DFT results

Zr2N2Se (P63/mmc)
functional: DFT (LDA)
calculated VBM–CBM gap: 0.28 eV

ordered Sr2BO3Br0.5Cl0.5 (P3m1, trigonal)
functional: DD-r2SCANH
calculated VBM–CBM gap: 6.41 eV

Ga2AlBP4 (R3m, rhombohedral), lattice parameters set to Ga2AlBAs4 values
functional: DFT-HSE06
calculated VBM–CBM gap: 1.33 eV

tungsten palladium nickel germanide WPdNi2Ge2 (P4mm, tetragonal)
functional: DFT-PBEsol
calculated VBM–CBM gap: 0.00 eV

ordered Ba0.5Sr0.5ZnSi (P-3m1, trigonal)
functional: HSE12
calculated VBM–CBM gap: 0.00 eV

lithium tin nitride LiSnN (P6_3mc, hexagonal), lattice parameters set to LiGeN values
functional: DFT (LDA)
calculated VBM–CBM gap: 0.50 eV

In2GaAlSb4 (Cm)
functional: DFT-PBEsol
calculated VBM–CBM gap: 0.00 eV

lutetium scandium nitride LuSc2N (R-3m, rhombohedral)
functional: DFT-HSE06
calculated VBM–CBM gap: 0.00 eV

AgTaO3 (Pm-3m)
functional: DFT-HSE06
calculated VBM–CBM gap: 3.44 eV

intermetallic MoW2 (Cmme, orthorhombic)
functional: LAK
calculated VBM–CBM gap: 0.00 eV

Hf3RuN4 (Cmmm)
functional: HISS
calculated VBM–CBM gap: 0.00 eV

Zn5Tl2S8 (I-4m2)
functional: LMBJ
calculated VBM–CBM gap: 1.63 eV

CsVOBr3Cl (P1, triclinic), lattice parameters set to RbVOBr3Cl values
functional: DFT-PBEsol
calculated VBM–CBM gap: 0.92 eV

ordered InP0.25As0.75 (Pm, monoclinic)
functional: DFT (LDA)
calculated VBM–CBM gap: 0.00 eV

1T-platinum(IV) sulfide, shear strain of +2.25% between the [1-100] and [0001] directions
functional: r2SCAN+D3(BJ)
calculated VBM–CBM gap: 0.69 eV
expt.: unstrained PtS2 (P-3m1): band gap = 0.95 eV (layer-type structure)

YAuTe2 (R-3m)
functional: DFT (LDA)
calculated VBM–CBM gap: 0.66 eV

Rb3NbSeTe3 (R3m, rhombohedral), (0001) in-plane biaxial strain of +2.4%, no out-of-plane cell relaxation
functional: DFT (LDA)
calculated VBM–CBM gap: 1.15 eV

intermetallic ScZrRuPt (F-43m, cubic), (001) plane strained biaxially by +2%
functional: DFT-HSE06
calculated VBM–CBM gap: 0.00 eV

lanthanum hafnium oxide La2HfO5 (Cmcm, orthorhombic)
functional: DFT-HSE06
calculated VBM–CBM gap: 5.08 eV

AlB3PNAs2 (Cm, monoclinic)
functional: r2SCAN+SOC
calculated VBM–CBM gap: 0.00 eV

InAl2PAs2 (Imm2, orthorhombic)
functional: DFT-HSE06
calculated VBM–CBM gap: 2.21 eV

Ca2Y2AgAuTe6 (Amm2, orthorhombic), (001) plane strained biaxially by -2%
functional: DFT-HSE06
calculated VBM–CBM gap: 1.18 eV

barium palladium telluride BaPdTe (P-6m2, hexagonal)
functional: DFT-PBEsol
calculated VBM–CBM gap: 0.00 eV

silver tantalum chloride AgTaCl6 (R-3, rhombohedral)
functional: LDA (VWN)
calculated VBM–CBM gap: 1.98 eV